First-principles data

HSE06 hybrid DFT predicts that V_Ga near the interface of SiO2 with the (1-100) face of GaN (0.6 angstroms inside the GaN from interface 2, at a site with 3 N and 1 O bonds) (remark: one site in one model; the carrier is trapped on other atoms nearby) has a net spin magnetic moment in charge state +2 of 1 μB, a smallest N-N interatomic distance across the vacant site (charge state +2) of 1.09 Å and a maximum Hirshfeld spin moment on a single atom (Ga), charge state +2 of 0.24 μB. LAK on r2SCAN geometries gives an O atom (bonded to 3 Ga; 2.95 Å from the defect) at an O vacancy (charge +2; the missing O was bonded to 1 Ga and 2 Zn; nearest metals Zn at 2.5 Å, Zn at 2.5 Å, Ga at 2.8 Å, Ga at 3.1 Å and Ga at 3.4 Å) in amorphous Ga-Zn mixed oxide with a molar Ga-to-Zn ratio of 1:1 (remark: such values missed their lab check; a learned potential made the glass; includes a lasting rearrangement of the glass) a ¹⁷O quadrupole coupling C_Q (eQV_zz/h) of 5.61 MHz. binary-encounter-Bethe (BEB) theory on G0W0 levels//ωB97X-D3(BJ) predicts that gaseous MeCN (name: acetonitrile) (remark: not checked against measurements) has a 200 eV total electron ionisation (EI) cross-section of 4.95 Å², a 500 eV total electron ionisation (EI) cross-section of 2.96 Å² and a 1000 eV total electron ionisation (EI) cross-section of 1.81 Å². r2SCAN+rVV10 predicts that the reaction O-GaMe2* + iPrOH → O-GaMe(OiPr)* + CH4 (co-reactant's ligand exchange; following O-H* + GaMe3 → O-GaMe2* + CH4; the grafted Ga is bonded to one O and one OH of the surface) on α-cristobalite SiO2(101) surface with 4.9 single silanol groups/nm² (1.63 nm² surface cell) (remark: not checked against measurements) has a reactant adsorption energy (negative if bound) of -1.04 eV, a reaction energy with reactants and products at infinite separation of -0.98 eV, an energy of reaction ΔEr at the most favourable site studied (reactants and products both separated) of -1.30 eV, a net energy change for adsorption plus surface reaction, starting from separated reactants and excluding product desorption of -0.94 eV and a desorption energy of the gas-phase product of -0.04 eV. harmonic transition-state theory on r2SCAN+rVV10//rev-vdW-DF2 gives the reaction Ru(cymene)(tmm)* → Ru(cymene)* + tmm* on Ru(0001) precovered with 1.9 tmm per nm² (1.59 nm² cell, cymene: p-cymene, tmm: trimethylenemethane) (remark: the same calculation in rev-vdW-DF2 missed its lab check on clean surfaces' barriers; only an estimate, as no saddle converged; may be too fast, as any rise to the separated fragments isn't counted) a decadic logarithm of the forward rate coefficient in s⁻¹ at 200 °C of -1.8, a decadic logarithm of the forward rate coefficient in s⁻¹ at 300 °C of 0.8, a decadic logarithm of the forward rate coefficient in s⁻¹ at 400 °C of 2.7 and a log10(reaction probability per collision from the gas) at 300 °C, site blocking by the layer ignored of -7.2. r2SCAN+rVV10 with HSE06 band edges + a hydrogenic model with r2SCAN's band mass predicts that a Li dopant on a Ga site (Li_Ga) in GaSb-I (optimal growth conditions for doping, Li at -0.98 eV and Ga at -0.42 eV on a chemical-potential scale where the pure elements are 0) (remark: an unsure finite-size correction; not checked against measurements) has a defect formation energy of the 0 charge state for EF at the valence band edge of 1.74 eV and a defect formation energy of the -1 charge state for EF at the valence band edge of 1.75 eV. r2SCAN meta-GGA predicts that a C dopant on an O site paired with a Sc dopant on a Hf site (C_O–Sc_Hf) in baddeleyite-type HfO2 (charge 0, at a 3-fold site of O, C1 symmetry, atom: the defect's C, with 1 O, 2 Hf and 1 Sc as neighbours) has a highest single-atom vibrational wavenumber with all other atoms frozen of 871 cm-1, an Einstein wavenumber along the intermediate principal axis (all other atoms fixed) of 459 cm-1 and a ν̃_E (softest axis, all other atoms fixed) of 430 cm-1. PBE0-D3(BJ)/SMD//B3LYP-D4 predicts that Si–Si bond rupture on H₂O attack in aqueous medium (silicon represented by the cluster SiH(SiH3)2–SiH3) (pure water, 6 explicit water molecules added, via the associative pathway) (remark: this method missed its lab check; the change with temperature is unreliable) has a log10 of the reaction rate per bond in 1/s from the Eyring equation for pure water at 80 °C of -8.1 and a log10 of the reaction rate per bond in 1/s from the Eyring equation for pure water at 160 °C of -6.0.